Crystal; Symmetry; Method; Formation energy per atom [eV atom⁻¹]
tetragonal Au2Cu2SnSb; I4mm; PET-OMat-S (machine-learned potential); -0.07
tetragonal ZnPbO2; P4mm; MACE-MPA-0 (machine-learned potential); -1.19
monoclinic Ti4IrNi3Si4; Pm; GGA-PBEsol; -0.94
tetragonal NbZrO4; P-4m2; GGA-PBEsol; -2.97